Calculated properties

## fluorinated α-Al2O3 (0001) surface with an F coverage of 10.2 nm⁻², top Al atom (originally bonded to 3 F and 3 O) carrying 3 acnac (the surface has 3 F fewer; acnac = 4-iminopent-2-en-2-olate), reconstructed surface, 1.37 nm² cell
r2SCAN+rVV10 results
remark: a state may be metastable; crowded by its periodic images; the surface has many rebuilt forms, and lower ones may exist
q_Bader(Al): 2.60 e
overall QTAIM (Bader) charge of the ligands: -2.53 e
outward relaxation of the Al atom: 0.07 Å
minimum bond length of the Al atom to the surface: 1.87 Å
no. of Al-surface bonds left: 3

## indium gallium oxide (amorphous, 1 In per 1 Ga), O atom (bonded to 2 In and 2 Ga; 2.54 Å from the defect) at an O vacancy holding one H (charge +1; as H on metal; the missing O was bonded to 1 In and 2 Ga; nearest metals Ga at 1.9 Å, In at 2.2 Å, Ga at 2.4 Å, Ga at 2.9 Å and Ga at 3.5 Å)
HSE06 on r2SCAN geometries results
remark: such values missed their lab check; a learned potential made the glass
nuclear quadrupole coupling constant C_Q of ¹⁷O: 3.02 MHz

## adsorbate-free Ir(111), band of the Ir-H stretch of IrH bonded to 9 Ir (one mode per cell) at the reacting site before the step Cl* + H* → HCl (earlier: HCl dissociates at a bond to H), cell area 1.0 nm²
rev-vdW-DF2 results
average bond length for the stretching mode: 1.607 Å

## Si(100)-(2×1):H with one H per dimer atom, etch step (*Si)2(*SiH)SiH + HCl(g) → (*Si)2SiHCl + *SiH2 (HCl breaking the Si-Si dimer bond; biaxially strained by +2%), 1.23 nm² surface cell
HSE06-D3(BJ)//r2SCAN+rVV10 with a ωB97M-V cluster correction results
remark: r2SCAN+rVV10 missed its lab check on barriers
forward barrier from the adsorbed state: 1.59 eV
overall activation barrier ΔE‡ (largest uphill difference between any state and a subsequent one): 1.59 eV

## m-zirconium dioxide, point defect Ru(Zr), charge -3, spin 1/2, about C1 symmetry, nucleus: Zr with 7 O at 2.12 to 2.30 Å and 1 Ru at 2.68 Å, 2.68 Å from the atom with the most spin
r2SCAN on HSE06 geometries results
remark: not checked against measurements; this charge is never the stable one
⁹¹Zr nuclear quadrupole coupling constant (NQCC): 19.3 MHz

## amorphous SiO2 slab bearing 4.1 OH per square nanometer of surface, band of the O-C stretch of CH3 bonded to O (mixed with the Si-O stretch of O bonded to Hf and Si; the 3rd highest in wavenumber of 3 such; 2 modes per cell) at the reacting site before the step O-H* + O-Hf(OMe)3* → (O)2Hf(OMe)2* + MeOH (earlier: Hf(OMe)4 monomer binds at O-H and loses OMe as MeOH), cell area 1.5 nm²
rev-vdW-DF2 results
remark: one small patch, and a learned potential made the glass
average bond length for the stretching mode: 1.432 Å

## chromium at the coincidence-lattice interface of molybdenum (110) with the tantalum-terminated (0001) face of WC-type TaN, most stable site, solute coverage 1 atom per 1.05 nm², 15:14 coincidence cell, 0.4° rotation, TaN strained 1.4% and -0.7%
DFT-r2SCAN results
remark: an idealized interface, with no sites tried inside the TaN
nearest Mo neighbour distance from the Cr solute: 2.65 Å
nearest Ta neighbour distance from the Cr solute: 2.76 Å
Bader charge of solute Cr: 0.25 e
Hirshfeld-partitioned magnetic moment of solute Cr: 1.88 Bohr magnetons
Voronoi volume of the Cr solute: 16.0 Å³

## Ta (Im-3m), Hf on Ta's site
DFT-PBEsol results
remark: this method missed its lab check
isotropic elastic dipole (positive for lattice expansion): 4.0 eV